Simulation summary

PBEsol on HSE06 geometries predicts that indium on the tin site in rutile tin(IV) oxide (charge 0, spin 1/2, about Cs symmetry, nucleus: Sn with 6 O at 1.99 to 2.15 Å, 2.15 Å from the atom with the most spin) (remark: the isotropic part lacks core polarization) has an isotropic ¹¹⁹Sn hyperfine coupling a of 123 MHz and an axial ¹¹⁹Sn hyperfine coupling b (A∥ = a + 2b) of 2.54 MHz.